Computed values

r²SCAN run on TaGeSi [#43], with the lattice vectors of MoGeSi finished: density of states within about 0.2 eV of the Fermi level = 0.310 states/eV per atom, Drude plasma energy (mean over directions) = 4.625 eV, resistivity times mean free path, ρλ (mean over directions) = 14.90 10⁻¹⁶ Ω m²